compound	space group	method	atomization energy per atom with SOC [eV per atom]
tetragonal Li2TaNbO6	P4mm, No. 99	r2SCAN	6.19
tetragonal MgIr2O6	P42/mnm, No. 136	r2SCAN	4.88